- CSi (space group P6$_{3}$mc, no. 186), Ni_i at the 30° Si-core Shockley partial in the basal plane, 4H polytype, Burgers vector 1/3⟨1-100⟩, line along ⟨11-20⟩, glide plane (0001), core structure: glide set, with its core atoms paired along the line, one defect per 12.3 Å of line: r²SCAN nearest-neighbour distance of Ni in the bulk, charge state 0 1.98 angstrom, q_Löwdin(Ni), bulk, defect charge 0 0.68 e, bulk defect relaxation volume (q = 0) 8.6 Å3
- amorphous phase of In-Ga-Zn-O with 4:1:1 cation stoichiometry, O atom (bonded to 2 In and 2 Ga; 3.00 Å from the defect) at an O vacancy holding one H (charge +1; as H on metal; the missing O was bonded to 2 In and 2 Ga; nearest metals Ga at 1.8 Å, Ga at 2.0 Å, In at 2.3 Å, In at 2.4 Å and Ga at 3.4 Å): LAK on r2SCAN geometries (remark: such values missed their lab check; a learned potential made the glass) ¹⁷O NMR quadrupolar coupling parameter C_Q 1.53 MHz
- α-cristobalite SiO2(101) with 4.9 single silanols per nm², Zn atom (in C2H5Zn; bonded to C, and to O of the surface) of the adsorbed product of the step O-SiMe3* + ZnEt2 → O-ZnEt* + SiMe3Et (earlier: SiMe3(NMe2) binds at O-H and loses NMe2 as HNMe2), coverage 0.61 per nm²: r2SCAN+rVV10 (remark: the product may have lower forms) Zn–C bond length 1.92 angstrom, d(Zn–O_surf) 1.80 angstrom, z − z(top heavy atom of the adsorbate-free surface) 0.7 angstrom
- (110) surface of MgF$_{2}$, reaction Mg* + 2 F* + Si(CH3)3(OCH3)(g) → Mg vacancy + MgF(OCH3)(g) + SiF(CH3)3(g) at a top Mg atom (originally bonded to 5 F), 1.58 nm² cell: ωB97M-V//r2SCAN+rVV10 (remark: r2SCAN+rVV10 missed its lab check on which materials etch) net reaction energy per atom removed 6.09 eV
- SiH$_{3}$SiH$_{2}$SiH$_{2}$* dissociation to SiH$_{2}$SiH$_{2}$* + SiH$_{3}$* on Si-terminated MoSi$_{2}$(112) (tetragonal phase): rev-vdW-DF2 (remark: this method missed its lab check) E$_{a}$ from the adsorbed reactant 0.79 eV
- cubic In$_{2}$O$_{3}$, C substituting for O, charge -1, 1 unpaired electron: GGA-PBEsol d(C–In) for the 4th nearest In atom 2.33 angstrom, bond-stretching force constant k between C and its 4th closest In atom 2.6 eV/Å²
- the gas-phase ion-pair formation e⁻ + ZrI4 → ZrI3⁺ + I⁻ + e⁻: PBE0-D3(BJ)//ωB97X-D3(BJ) (remark: not checked against measurements) 0 K thermochemical threshold energy 7.80 eV
- Al(C$_{2}$H$_{5}$)$_{2}$(ads) + TiBr$_{4}$(ads) → Al(C$_{2}$H$_{5}$)$_{2}$Br(ads) + TiBr$_{3}$(ads) on Al-terminated γ-TiAl(110): harmonic transition-state theory on rev-vdW-DF2 (remark: this method missed its lab check on barriers; the program warned about an electronic state; a reactant or product has no intact minimum) log10(k$_{rev}$/s⁻¹) at 300 °C, per site at unit coverages 11.8
- Zn(C2H5) adsorbed on Cu(111): rev-vdW-DF2 minimum adsorbate–surface Zn–Cu distance 2.51 angstrom, d(Zn–C) in the adsorbate 1.98 angstrom, d(C–H) in the adsorbate 1.10 angstrom, intramolecular C–C bond length of the adsorbed species 1.53 angstrom
- hydrogenated amorphous SiC with 42 atomic percent hydrogen (simulated as Si$_{40}$C$_{44}$H$_{60}$), reaction Si-CH3 + NH3 → Si-NH2 + CH4 of one molecule with one Si-CH3 bond, at one 1.87 Å bond picked for a low transition state, with the attacked Si bonded to 1 H and 3 C, and the leaving C to 3 H and 1 Si at angles of 107°, 112° and 114° to the bond: r2SCAN on r2SCAN+rVV10 geometries (remark: the same calculation in r2SCAN+rVV10 missed its lab check on reaction energies; the glass is a bond-switching model) energy of reaction (referenced to the free gas and pristine glass, with the byproduct desorbed to the gas phase, negative when favorable) -0.68 eV
- Ta (space group Im$\bar{3}$m, no. 229), in shear on (123) along [11-1], other stresses relaxed: RPBE (remark: the same calculation in r2SCAN missed its lab check; the structure may change to another form before the highest stress; the functionals may not fail in the same way) theoretical shear strength at the first true-stress peak 9.03 GPa
- zero-bias junction of FE Hf$_{0.5}$Zr$_{0.5}$O$_{2}$(001) (Pca2_1) with Mo-terminated MoN(0001) on both sides, 8 cation planes thick, ordered alloy, NiAs-type MoN strained to fit the film, abrupt single-domain model, polarization counted from cubic fluorite: TASK on r2SCAN+rVV10 geometries (remark: the same calculation in r2SCAN+rVV10 missed its lab check; the electrode is strained by up to 8.1%; includes any change in the interface's bonding) switching-induced shift of the electron injection barrier (P away from minus toward the electrode) -0.81 eV
- gas-phase abstraction Ir(MeCp)(chd) + O → Ir(cyclo[C(CH2)CHCHCHCH])(chd) + OH, chd: 1,3-cyclohexadiene: PW6B95-D3(BJ)//ωB97X-D3(BJ) (remark: the same calculation in ωB97M-V missed its lab check on transition metals' reaction enthalpies) enthalpy change from reactants to products at 298 K -47.7 kJ/mol
- NH$_{3}$* → NH$_{2}$* + H* on Mo(110) precovered with 6.2 Br/nm², 1.12 nm² cell: harmonic transition-state theory on RPBE//rev-vdW-DF2 log10 of the forward rate constant in s⁻¹ at 200 °C 2.3, log10 of the forward rate constant in s⁻¹ at 300 °C 4.1, log10 of the forward rate constant in s⁻¹ at 400 °C 5.3, log10(k$_{rev}$/s⁻¹) at 300 °C, per site at unit coverages 0.0
- Rh(CH$_{2}$CHCH$_{2}$)$_{2}$* → Rh(CH$_{2}$CHCH$_{2}$)* + CH$_{2}$CHCH$_{2}$* reaction on silicon-terminated MnP-type RhSi(011) (axes b < a < c): optB88-vdW//rev-vdW-DF2 (remark: this method puts whole depositions too far uphill) ΔE of reaction with adsorbates at infinite separation -0.49 eV
- V_O+2H complex in a-InGaO (In:Ga = 2:1), mean over sites: DD-PBE0 (remark: a learned potential made the glass; not checked against measurements; in r2SCAN it would probably ionise first at most sites) E$_{a}$,min of a single metal-to-metal H hop, q = 0 0.93 eV
- gas-phase reaction WO2Cl2 → WOCl2 + O: a collision-limit estimate on PBE0-D3(BJ) with Lindemann falloff (remark: not checked against measurements; a ground state's spin is unsure) decadic logarithm of the maximum rate coefficient in s⁻¹ at 300 °C in 100 Pa of N$_{2}$ -42.3
- zinc-blende GaP (space group F-43m), O on P's site next to Zn on Ga's site, net spin 1 μB at charge -1 and 0 μB at charge -2: HSE (remark: one charge is never the lowest (negative U); the pair isn't bound at some charges; one vibration describes it poorly; such barriers missed their lab check, and real ones can be far lower) classical electron-capture energy barrier from the crossing of the configuration-coordinate curves, initial charge -1 0.03 eV
- amorphous Ga-Zn-O with Ga:Zn = 5:1, O atom (bonded to 3 Ga and 1 Zn; 3.31 Å from the defect) at an O vacancy holding one H (charge -1; as H on metal; the missing O was bonded to 2 Ga and 1 Zn; nearest metals Ga at 1.2 Å, Ga at 1.8 Å, Zn at 2.5 Å, Ga at 3.3 Å and Ga at 3.3 Å): r²SCAN (remark: such values missed their lab check; a learned potential made the glass; metals trap two of the electrons, and in HSE06 such forms are almost never as stable as charge +1) ¹⁷O NMR quadrupolar coupling parameter C_Q 2.79 MHz, EFG asymmetry parameter η 0.74
- (010) surface of YF$_{3}$, ligand transfer F* + Al(CH3)3 → CH3* + AlF(CH3)2, which hands CH3 to a top Y atom (originally bonded to 8 F), 1.66 nm² cell: r2SCAN+rVV10 (remark: the saddle may be that of another motion) ZPE correction to the activation energy from the adsorbed state -0.01 eV, difference in zero-point vibrational energy between the transition state and the separated reactants 0.05 eV
- ligand redistribution In(CH$_{3}$)$_{3}$(g) + SiH$_{2}$Cl$_{2}$(g) → In(CH$_{3}$)$_{2}$Cl(g) + SiH$_{2}$ClCH$_{3}$(g): PW6B95-D3(BJ)//ωB97X-D3(BJ) (remark: not checked against measurements) singlet TS enthalpy relative to isolated reactants (T = 298 K) 64.1 kJ/mol
- Si(100)-(2×1):H,NH$_{2}$ with one of each on every dimer and all NH$_{2}$ along the same edge of the row, C atom (in C9H24HfN3; bonded to 3 H and N; one of 3 alike) of the adsorbed product of the step N-H* + Hf(NEtMe)4 → N-Hf(NEtMe)3* + HNEtMe, coverage 0.85 per nm²: r2SCAN on r2SCAN+rVV10 geometries (remark: the product may have lower forms) Bader atomic charge q(C) in the electronic ground state 0.46 e, net Bader charge of the core-ionized carbon atom, core-hole charge included -0.76 e, ΔN$_{Bader}$ of the adsorbate (core-hole state minus ground state, overestimates charge transfer) 0.12, initial-state ΔBE(C 1s) range across like atoms (max − min) 0.27 eV
- a parallel bilayer of WS2 in AbA AbA stacking, at +1% biaxial strain, sites lettered from the bottom, anions in capitals: DFT-LDA (remark: not checked against measurements) stacking energy relative to AbA BcB 66.30 meV per unit cell, perpendicular distance between facing atomic planes of neighbouring layers 3.674 angstrom
- surface reaction CH₂C(O)CHCHCHC* + O* ⟶ CH₂C(O)CCHCHC* + OH* on the Rh(211) slab: r2SCAN+rVV10//rev-vdW-DF2 (remark: not checked against measurements; the slab's lower magnetic state isn't used) ΔE of reaction with adsorbates at infinite separation -0.41 eV
- rearranged form of amorphous Al2O3 with F, after replacing 1.8 O per nm² by 2 F each, removal of one surface atom as AlF3(g), 1.11 nm² cell: RPBE//r2SCAN+rVV10 (remark: not checked against measurements; a rebuilt layer, which a real surface needn't reach; an upper bound; one patch of a glass that a learned potential made) E$_{rem}$, lowest value among the sites found, any ligands sourced from the surface 1.74 eV
- GeSi$_{3}$ (space group P$\bar{4}$m2, no. 115), In substituting for Si, an ordered alloy, on the 2g site with 2 Si + 2 Ge neighbours at a mean 2.38 Å, in the growth that favours it most, with chemical potentials relative to the elements of 0 eV for In and 0 eV for Si: r2SCAN with HSE06 band edges (remark: not checked against measurements) E$_{form}$ at the VBM (q = 0) 1.51 eV, E$_{form}$ at the VBM (q = -1) 1.56 eV, defect formation energy E^f for a mid-gap Fermi level 1.10 eV
- single Al atom adsorbed on clean orthorhombic NiSi(010) (Pnma axes, b shortest): transition-state theory on RPBE with r2SCAN+rVV10's prefactor (remark: the same calculation in r2SCAN+rVV10 missed its lab check on barriers; the thin slab distorts; the surface is metastable, as it has a lower form) site-to-site jump frequency per path along the easiest direction at 25 °C 0.075 s⁻¹, site-to-site jump frequency per path along the easiest direction at 100 °C 46 s⁻¹, site-to-site jump frequency per path along the easiest direction at 250 °C 71000 s⁻¹, site-to-site jump frequency per path along the easiest direction at 400 °C 4.1e+06 s⁻¹
- β-Si3N4 (space group P63/m), Mg on Si's site, in its lowest form at each charge: HSE (remark: the supercell may bias an open shell's anisotropy; not checked against measurements) slope of defect formation energy vs. (001) biaxial tensile strain, charge state -1, Fermi level at VBM -259 meV/%, minimum ∂E$_{form}$/∂ε over orientations, uniaxial tension along [100] with lateral relaxation, charge state -1, Fermi level at E$_{v}$ -115 meV/%, max. dE_f/dε over orientations (uniaxial stress ∥ [100], tensile ε > 0, q = -1, E$_{F}$ = E$_{VBM}$) -24 meV/%
- gaseous Mn(MeCp)(CO), name: carbonyl(methylcyclopentadienyl)manganese: binary-encounter-Bethe (BEB) theory on Hartree-Fock orbitals with an ωB97M-V threshold (remark: not checked against measurements; Hartree-Fock's electronic state may differ from DFT's) maximum total electron ionization cross section σ$_{max}$ 18.7 Å², energy of the electron-impact ionisation cross-section maximum 80 eV
- anatase TiO2 with 1 Gd for Ti and 1 interstitial H in 8 formula units, lowest arrangement found, stress-free, space group P1, the ideal anatase cell's axes a ≤ b, single domain at 0 K and fixed strain: GGA-PBEsol (remark: the same calculation in r2SCAN+rVV10 missed its lab check; the cell is polar, so this may be a frozen ferroelectric's response) average static permittivity ⟨ε$_{s}$⟩ 47.5, static dielectric constant along a 40.2, b-axis static k value 76.8, static ε$_{r}$ along c 25.6
- amorphous In-Ga-Zn oxide (In:Ga:Zn = 2:1:2), O atom (bonded to 2 In and 2 Zn; 2.99 Å from the defect) at an O vacancy holding one H (charge +1; as H on metal; the missing O was bonded to 1 In, 1 Ga and 1 Zn; nearest metals Ga at 1.8 Å, Zn at 1.9 Å, In at 2.2 Å, In at 3.5 Å and Ga at 3.5 Å): r²SCAN (remark: not checked against measurements; a learned potential made the glass; without the cell's charged background, about 0.2 eV higher per unit of positive charge; with the core hole its sign may differ) initial-state oxygen 1s core-electron binding energy minus its mean value in the film without defects 0.00 eV, O 1s binding energy shift without final-state effects, relative to the same atom in the absence of the defect 0.27 eV
- Sc-doped (10$\bar{1}$1)[1$\bar{2}$10] symmetric tilt GB in hcp Ru, most stable site, one solute atom per 0.66 nm²: r²SCAN shortest Sc-Ru distance from the solute 2.66 angstrom, Bader charge of solute Sc 1.52 e, Voronoi polyhedral volume of the Sc solute atom 15.0 Å3